Task: estimate the r2SCAN meta-GGA result for the Sc-Ag-In compound Sc4Ag2In5 in P2/m, monoclinic.
Answer: net magnetic moment μ 0.00 μB/atom